Computed values

the gas-phase dissociation BH2(NMe2) → BH2 + NMe2 by r²SCAN-D4//ωB97X-D3(BJ) (remark: not checked against measurements) -> D_0 5.32 eV